DFT results

Compound; Symmetry; Functional; Voigt–Reuss–Hill shear modulus [GPa]; VRH-averaged elastic modulus E [GPa]; Poisson's ratio (Hill); Polycrystalline P-wave velocity [km s⁻¹]; Shear sound speed (polycrystalline) [km s⁻¹]; Elastic Debye temperature θD [K]
SnGeO3; Cmcm; MACE-MPA-0 (machine-learned potential); 21.86; 55.67; 0.273; 3.578; 1.998; 271.5